Na2 Zn1(101) surface (#140), 6.7 Å film
functional: PBE
mean distance to the nearest neighbour: 2.915 Å
distance between the film's outermost nuclei: 5.356 Å
shortest distance between two atoms: 2.539 Å

As4 Nb1 Ta1(010) surface (#8), 6.7 Å film
functional: r2SCAN
mean distance to the nearest neighbour: 2.545 Å
distance between the film's outermost nuclei: 5.311 Å
shortest distance between two atoms: 2.462 Å

Ti2NbN3 (I4/mmm), (110) surface, 4.3 Å film
functional: PBEsol
mean distance to the nearest neighbour: 2.084 Å
distance between the film's outermost nuclei: 2.398 Å
shortest distance between two atoms: 2.051 Å

polar orthorhombic ZrO2(100) surface, 10.4 Å film
functional: LDA
mean distance to the nearest neighbour: 2.022 Å
distance between the film's outermost nuclei: 9.696 Å
shortest distance between two atoms: 2.013 Å

Al6 As1 P4 Sb1(010) surface (#8), 11.9 Å film
functional: PBEsol
mean distance to the nearest neighbour: 2.381 Å
distance between the film's outermost nuclei: 10.41 Å
shortest distance between two atoms: 2.330 Å

PbBrI (R3m), sheet, 3 layers
functional: rev-vdW-DF2
mean distance to the nearest neighbour: 3.124 Å
height between the outermost atoms: 17.01 Å
mean spacing of the layers: 6.719 Å

Al3 Co1 Ti2(110) surface (#99), 4.1 Å film
functional: PBEsol
mean distance to the nearest neighbour: 2.510 Å
distance between the film's outermost nuclei: 2.828 Å
shortest distance between two atoms: 2.355 Å

rock-salt ScP(110) surface (#225), 7.4 Å film
functional: PBEsol
mean distance to the nearest neighbour: 2.552 Å
distance between the film's outermost nuclei: 5.760 Å
shortest distance between two atoms: 2.505 Å

Ga2NAs (P3m1), (11-20) surface, 7.1 Å film
functional: PBEsol
mean distance to the nearest neighbour: 2.033 Å
distance between the film's outermost nuclei: 6.655 Å
shortest distance between two atoms: 1.867 Å

C1 Fe2 Si1 Th1(100) surface (#63), 7.7 Å film
functional: PBEsol
mean distance to the nearest neighbour: 2.048 Å
distance between the film's outermost nuclei: 5.875 Å
shortest distance between two atoms: 1.757 Å

Pt1 Te1(11-20) surface (#166), 4.0 Å film
functional: PBEsol
mean distance to the nearest neighbour: 2.484 Å
distance between the film's outermost nuclei: 2.145 Å
shortest distance between two atoms: 2.484 Å

Co1 Ni1 Si4(101) surface (#123), 9.2 Å film
functional: PBEsol
mean distance to the nearest neighbour: 2.288 Å
distance between the film's outermost nuclei: 7.619 Å
shortest distance between two atoms: 2.261 Å

Al1 As6 In5(010) surface (#8), 12.8 Å film
functional: PBEsol
mean distance to the nearest neighbour: 2.560 Å
distance between the film's outermost nuclei: 11.32 Å
shortest distance between two atoms: 2.461 Å

Mg1 S2 Te2 Zn3(11-20) surface (#156), 6.3 Å film
functional: PBE
mean distance to the nearest neighbour: 2.439 Å
distance between the film's outermost nuclei: 4.816 Å
shortest distance between two atoms: 2.263 Å

rutile TiO2 (P42/mnm), (100) surface, 4.6 Å film
functional: PBEsol
mean distance to the nearest neighbour: 1.816 Å
distance between the film's outermost nuclei: 4.092 Å
shortest distance between two atoms: 1.807 Å

Ir1 Si2 Ti1(100) surface (#31), 5.9 Å film
functional: PBE
mean distance to the nearest neighbour: 2.473 Å
distance between the film's outermost nuclei: 4.210 Å
shortest distance between two atoms: 2.360 Å

Os1 Se2(010) surface (#58), 14.9 Å film
functional: PBEsol
mean distance to the nearest neighbour: 2.417 Å
distance between the film's outermost nuclei: 13.54 Å
shortest distance between two atoms: 2.319 Å

O4 Ta1 Y1(100) surface (#4), 10.2 Å film
functional: PBEsol
mean distance to the nearest neighbour: 2.000 Å
distance between the film's outermost nuclei: 9.574 Å
shortest distance between two atoms: 1.845 Å

β-ThCl4(110) surface, 14.9 Å film
functional: r2SCAN
mean distance to the nearest neighbour: 2.701 Å
distance between the film's outermost nuclei: 15.29 Å
shortest distance between two atoms: 2.549 Å

BN (F-43m), (110) surface, 16.7 Å film
functional: PBE
mean distance to the nearest neighbour: 1.545 Å
distance between the film's outermost nuclei: 15.38 Å
shortest distance between two atoms: 1.459 Å

S1 Te2 Zn3(100) surface (#119), 6.3 Å film
functional: PBE
mean distance to the nearest neighbour: 2.478 Å
distance between the film's outermost nuclei: 4.747 Å
shortest distance between two atoms: 2.316 Å

B1 GdN(001) surface, 7.3 Å film
functional: LDA
mean distance to the nearest neighbour: 2.357 Å
distance between the film's outermost nuclei: 4.777 Å
shortest distance between two atoms: 2.326 Å

F2 Na1 Rb1(110) surface (#123), 10.6 Å film
functional: r2SCAN
mean distance to the nearest neighbour: 2.450 Å
distance between the film's outermost nuclei: 8.363 Å
shortest distance between two atoms: 2.218 Å

Ta1 W1(010) surface (#65), 18.5 Å film
functional: PBE
mean distance to the nearest neighbour: 2.773 Å
distance between the film's outermost nuclei: 16.17 Å
shortest distance between two atoms: 2.703 Å

Al1 F1 O1 (#59), ultrathin sheet, 2 layers
functional: PBE+D3(BJ)
mean distance to the nearest neighbour: 1.858 Å
height between the outermost atoms: 9.957 Å
mean spacing of the layers: 5.895 Å

N5 Ta3(001) surface (#63), 5.2 Å film
functional: PBE
mean distance to the nearest neighbour: 1.942 Å
distance between the film's outermost nuclei: 4.185 Å
shortest distance between two atoms: 1.886 Å

Co1 Fe1 Si4(11-20) surface (#166), 3.8 Å film
functional: PBE
remark: doubtful
mean distance to the nearest neighbour: 2.286 Å
distance between the film's outermost nuclei: 2.079 Å
shortest distance between two atoms: 2.277 Å

C5 W6(010) surface (#12), 9.1 Å film
functional: PBEsol
mean distance to the nearest neighbour: 2.105 Å
distance between the film's outermost nuclei: 7.684 Å
shortest distance between two atoms: 2.022 Å

hcp Au (P63/mmc), (0001) surface, 17.0 Å film
functional: PBEsol
mean distance to the nearest neighbour: 2.877 Å
distance between the film's outermost nuclei: 14.45 Å
shortest distance between two atoms: 2.877 Å

Hf1 Se8 Sn3 (#10), ultrathin sheet, 2 layers
functional: PBE+D3(BJ)
mean distance to the nearest neighbour: 2.706 Å
height between the outermost atoms: 9.316 Å
mean spacing of the layers: 6.072 Å

Mo1 N2 Ti1(11-20) surface (#187), 4.3 Å film
functional: PBEsol
mean distance to the nearest neighbour: 1.963 Å
distance between the film's outermost nuclei: 2.773 Å
shortest distance between two atoms: 1.923 Å

Co1 Fe2 Ni1(100) surface (#139), 7.3 Å film
functional: PBE
mean distance to the nearest neighbour: 2.478 Å
distance between the film's outermost nuclei: 5.472 Å
shortest distance between two atoms: 2.467 Å